- AlN (No. 216), cleavage along the (111) plane, cleavage between adjacent Al and N planes spaced 1.89 Å apart: r2SCAN+rVV10 on r2SCAN geometries (remark: not checked against measurements; may depend on the slab's thickness) relaxed work of separation W_sep in the 1×1 surface cell (both surfaces combined) 7.91 J/m², ideal work of separation W_sep to create two unrelaxed surfaces 8.64 J/m²